Simulation summary

With r2SCAN ΔSCF on r2SCAN+rVV10 geometries, we obtain for a surface In atom (bonded to 5 O; 1.5 Å below the adsorbate-free surface's top heavy atom) beside the adsorbed product of the step O-GaMe2* + H2O → O-GaMe(OH)* + CH4 (earlier: GaMe3 binds at O-H and loses Me as CH4) on hydroxylated (111)-oriented slab of bixbyite In<sub>2</sub>O<sub>3</sub> with 3.4 bridged OH groups per nm² (adsorbed at an areal density of 0.56/nm²) (remark: its lab check passed, but had no case like this; the product may have lower forms) an In 3d5/2 BE shift from the substrate signal of 0.51 eV, an initial-state component of the In 3d5/2 binding energy shift with respect to the substrate line of 0.47 eV and a screening component of the substrate-referenced indium 3d5/2 binding-energy shift of 0.04 eV.